- CuAgGa2S3Te (space group Cm): HSE06 calculated direct gap Eg,dir 1.167 eV
- Sr2WTiO6 (space group C2/m), uniaxial [100] strain of -0.8%: optB88-vdW average DOS within approximately ±0.2 eV of the Fermi level 0.282 states/eV per atom
- Fe4Pt4Ni (space group I4/mmm): HSE06 calculated energy band gap 0.00 eV
- MnPdSeS3 (space group Cm): rev-vdW-DF2 density 5.195 g/cm^3, mean NN distance 2.351 angstrom, length of lattice vector a 11.72 angstrom, lattice parameter b 3.492 angstrom, unit-cell edge length c 6.092 angstrom, conventional-cell β 120.4 deg
- Sc2W2BC2 (space group P1): r²SCAN density 8.743 g/cm^3, mean NN distance 2.147 angstrom, length of lattice vector a 5.756 angstrom, lattice parameter b 6.379 angstrom, unit-cell edge length c 6.390 angstrom, average nearest-neighbor distance at the 4-coordinate W site 2.107 angstrom
- C4H5Cl3O3 (space group P-1), at 6 GPa: N12-SX calculated direct gap Eg,dir 6.122 eV
- NiOF3 (space group C2/m): HISS magnetization M 0.40 μ_B/atom
- Ni2SbPO8 (space group Imm2): SevenNet-0 (machine-learned potential) (remark: without LO-TO splitting) maximum zone-center phonon frequency (no LO-TO splitting) 812 cm^-1